Calculated properties

substitutional F on the O site in amorphous In-Ga-O (In:Ga = 1:5) (O site, originally CN = 3 with r(O–Ga) = 1.82, 1.85 Å and r(O–In) = 2.13 Å) was studied in HSE06 (remark: a learned potential made the glass; not checked against measurements; one site in one model), where its Fermi level, counted upwards from the conduction band minimum, at which the ion takes two electrons and parts into a neutral O vacancy and a distant ion (charge +1) equals 0.19 eV.

the O-site Cl dopant in low-density a-InGaZnO₄ (5.24 g/cc) (O site, originally CN = 3 with r(O–Ga) = 1.84, 1.84 Å and r(O–Zn) = 2.04 Å) was studied in HSE06 (relaxed in HSE06) (remark: a learned potential made the glass; not checked against measurements; one site in one model), where its Fermi level, counted upwards from the conduction band minimum, at which the ion takes two electrons and parts into a neutral O vacancy and a distant ion (charge +1) equals 0.09 eV.

Within DD-PBE0, substitutional F on the O site in amorphous Ga-Zn-O (Ga:Zn = 1:5) (O site, originally CN = 3 with r(O–Zn) = 1.88, 1.90 Å and r(O–Ga) = 1.98 Å) (remark: a learned potential made the glass; not checked against measurements; one site in one model) is found to have a Fermi level, counted upwards from the conduction band minimum, at which the ion takes two electrons and parts into a neutral O vacancy and a distant ion (charge +1) of -0.01 eV.